DFT results

monoclinic Gd2Ru3Fe3Si4 (P2/m)
functional: PBEsol
remark: doubtful
⟨d⟩ from the Gd site to its 20 NNs: 3.214 angstrom